{"formula": "Gd2CoZnAs2O2", "sg": "P-4m2", "xc": "r2SCAN shifted to the HSE06 gap", "computed energy difference ΔE (absorption onset minus band gap) [eV]": 0.72, "direct optical absorption onset E_onset at 10 μm⁻¹ [eV]": 2.28, "direct contribution to the absorption coefficient at 589 nm [per μm]": 6.2, "ideal solar cell efficiency for a 0.5 μm thick absorber with direct absorption only [%]": 13.6}
{"formula": "FrRb4Au5", "sg": "P4/mmm", "xc": "r2SCAN shifted to the HSE06 gap", "computed energy difference ΔE (absorption onset minus band gap) [eV]": 1.38, "direct optical absorption onset E_onset at 10 μm⁻¹ [eV]": 2.21, "direct contribution to the absorption coefficient at 589 nm [per μm]": 6.5, "ideal solar cell efficiency for a 0.5 μm thick absorber with direct absorption only [%]": 3.0}
{"formula": "LaInPO", "sg": "R-3m", "xc": "r2SCAN shifted to the HSE06 gap", "computed energy difference ΔE (absorption onset minus band gap) [eV]": 0.05, "direct optical absorption onset E_onset at 10 μm⁻¹ [eV]": 2.97, "direct contribution to the absorption coefficient at 589 nm [per μm]": 0.00, "ideal solar cell efficiency for a 0.5 μm thick absorber with direct absorption only [%]": 13.1}
{"formula": "jalpaite Ag3CuS2", "xc": "r2SCAN shifted to the HSE06 gap", "computed energy difference ΔE (absorption onset minus band gap) [eV]": 0.59, "direct optical absorption onset E_onset at 10 μm⁻¹ [eV]": 2.40, "direct contribution to the absorption coefficient at 589 nm [per μm]": 5.9, "ideal solar cell efficiency for a 0.5 μm thick absorber with direct absorption only [%]": 19.0}
{"formula": "ZnFeCrO4", "sg": "Imma", "xc": "r2SCAN+U shifted to the HSE06 gap", "computed energy difference ΔE (absorption onset minus band gap) [eV]": 0.42, "direct optical absorption onset E_onset at 10 μm⁻¹ [eV]": 3.63, "direct contribution to the absorption coefficient at 589 nm [per μm]": 0.00, "ideal solar cell efficiency for a 0.5 μm thick absorber with direct absorption only [%]": 5.0}
{"formula": "Bi2PdO5", "sg": "Pnma", "xc": "r2SCAN shifted to the HSE06 gap", "computed energy difference ΔE (absorption onset minus band gap) [eV]": 0.46, "direct optical absorption onset E_onset at 10 μm⁻¹ [eV]": 1.79, "direct contribution to the absorption coefficient at 589 nm [per μm]": 13, "ideal solar cell efficiency for a 0.5 μm thick absorber with direct absorption only [%]": 19.8}
{"formula": "SrPaMoO6", "sg": "P-31c", "xc": "r2SCAN shifted to the HSE06 gap", "computed energy difference ΔE (absorption onset minus band gap) [eV]": 0.00, "direct optical absorption onset E_onset at 10 μm⁻¹ [eV]": 3.26, "direct contribution to the absorption coefficient at 589 nm [per μm]": 3.0, "ideal solar cell efficiency for a 0.5 μm thick absorber with direct absorption only [%]": 21.1}
{"formula": "BaSn3S4", "sg": "Pm", "xc": "r2SCAN+rVV10 shifted to the HSE06 gap", "computed energy difference ΔE (absorption onset minus band gap) [eV]": 0.02, "direct optical absorption onset E_onset at 10 μm⁻¹ [eV]": 2.14, "direct contribution to the absorption coefficient at 589 nm [per μm]": 8.5, "ideal solar cell efficiency for a 0.5 μm thick absorber with direct absorption only [%]": 31.1}
{"formula": "CuGa5Se8", "sg": "P-42m", "xc": "r2SCAN shifted to the HSE06 gap", "computed energy difference ΔE (absorption onset minus band gap) [eV]": 0.19, "direct optical absorption onset E_onset at 10 μm⁻¹ [eV]": 2.82, "direct contribution to the absorption coefficient at 589 nm [per μm]": 3.9, "ideal solar cell efficiency for a 0.5 μm thick absorber with direct absorption only [%]": 25.0}
{"formula": "GaCr3TiSe8", "sg": "R3m", "xc": "r2SCAN shifted to the HSE06 gap", "computed energy difference ΔE (absorption onset minus band gap) [eV]": 0.04, "direct optical absorption onset E_onset at 10 μm⁻¹ [eV]": 1.80, "direct contribution to the absorption coefficient at 589 nm [per μm]": 18, "ideal solar cell efficiency for a 0.5 μm thick absorber with direct absorption only [%]": 30.2}
{"formula": "TlAlOS", "sg": "Pca21", "xc": "r2SCAN+rVV10 shifted to the HSE06 gap", "computed energy difference ΔE (absorption onset minus band gap) [eV]": 1.00, "direct optical absorption onset E_onset at 10 μm⁻¹ [eV]": 3.46, "direct contribution to the absorption coefficient at 589 nm [per μm]": 0.00, "ideal solar cell efficiency for a 0.5 μm thick absorber with direct absorption only [%]": 5.9}
{"formula": "CuMnIrO6", "sg": "C2/c", "xc": "r2SCAN+U shifted to the HSE06 gap", "computed energy difference ΔE (absorption onset minus band gap) [eV]": 0.02, "direct optical absorption onset E_onset at 10 μm⁻¹ [eV]": 1.55, "direct contribution to the absorption coefficient at 589 nm [per μm]": 64, "ideal solar cell efficiency for a 0.5 μm thick absorber with direct absorption only [%]": 31.4}